DFT results

At the r²SCAN+rVV10 level, BiHoSe3 (Pnma) shows a shear modulus of elasticity of 17 GPa and an elastic modulus (E) of 46 GPa.

At the r²SCAN+rVV10 level, Re3Se7Br7 (P31c) shows a shear modulus of elasticity of 9 GPa and an elastic modulus (E) of 23 GPa.